{"formula": "Li2InGaS3Se", "sg": "P1", "xc": "PET-OMat-S+D3(BJ) (machine-learned potential)", "formation energy [eV/atom]": -1.04}
{"formula": "SrAgZnGa2", "sg": "I-4m2, tetragonal", "xc": "r2SCAN+SOC", "formation energy [eV/atom]": -0.37}
{"formula": "Ga4NAs2Sb", "sg": "I-4", "xc": "DFT (r2SCAN)", "formation energy [eV/atom]": -0.25}
{"formula": "Hg3SSe2", "sg": "Cmc21, orthorhombic", "xc": "SOGGA11", "formation energy [eV/atom]": -0.23}
{"formula": "VCo3Se4", "sg": "P-43m, cubic", "xc": "rSCAN", "formation energy [eV/atom]": -0.33}
{"formula": "Ba2Cd2Au4ZnCu", "sg": "C222", "xc": "DFT (PBEsol)", "formation energy [eV/atom]": -0.40}
{"formula": "ScPtPdIn", "sg": "F-43m, cubic", "xc": "DFT (PBEsol)", "formation energy [eV/atom]": -0.92}
{"formula": "ScPSe", "sg": "I4/mmm, tetragonal", "xc": "SOGGA11", "formation energy [eV/atom]": -1.35}
{"formula": "Au3AgNi2", "sg": "P4/mmm, tetragonal", "xc": "DFT (r2SCAN)", "formation energy [eV/atom]": 0.07}
{"formula": "Pt3AuAl8", "sg": "Pm-3m", "xc": "DFT (PBEsol)", "formation energy [eV/atom]": -0.78}
{"formula": "Pd3PtAg2S6", "sg": "P-3m1", "xc": "r2SCAN+SOC", "formation energy [eV/atom]": -0.37}
{"formula": "Al2TeSBr2", "sg": "P-1, triclinic", "xc": "rVV10", "formation energy [eV/atom]": -1.08}
{"formula": "LiSr2AsO", "sg": "P4/mmm, tetragonal", "xc": "DFT (r2SCAN)", "formation energy [eV/atom]": -1.88}
{"formula": "GaIn4BAs6", "sg": "Cm, monoclinic", "xc": "PET-OMat-S+D3(BJ) (machine-learned potential)", "formation energy [eV/atom]": -0.02}
{"formula": "Li2OsCl6", "sg": "R-3, rhombohedral", "xc": "DFT (PBEsol)", "remark": "doubtful: it includes the strain energy of another functional's geometry", "formation energy [eV/atom]": -1.09}
{"formula": "Cd2SSe", "sg": "Cm, monoclinic", "xc": "vdW-DF2", "formation energy [eV/atom]": -0.68}
{"formula": "ScIn2SbTe6", "sg": "Pm, monoclinic", "xc": "DFT (LDA)", "formation energy [eV/atom]": -0.48}
{"formula": "Zr4FePd", "sg": "P4/mmm", "xc": "DFT (PBEsol)", "formation energy [eV/atom]": -0.29}
{"formula": "LaScGe2O7", "sg": "C2, monoclinic", "xc": "hybrid DFT (HSE06)", "formation energy [eV/atom]": -2.68}
{"formula": "NaKAuAs", "sg": "Ama2", "xc": "r2SCAN+SOC", "formation energy [eV/atom]": -0.58}
{"formula": "ScZrTi2P2", "sg": "I4mm, tetragonal", "xc": "DFT (PBEsol)", "formation energy [eV/atom]": -1.25}
{"formula": "YNi3Al4", "sg": "Im-3m, cubic", "xc": "hybrid DFT (HSE06)", "remark": "doubtful: it includes the strain energy of another functional's geometry", "formation energy [eV/atom]": -0.08}
{"formula": "Pb2SbBr", "sg": "R-3m, rhombohedral", "xc": "PET-OMAD-S (machine-learned potential)", "formation energy [eV/atom]": -0.37}
{"formula": "Al3B3As4Sb2", "sg": "P3m1, trigonal", "xc": "DFT (PBEsol)", "formation energy [eV/atom]": 0.14}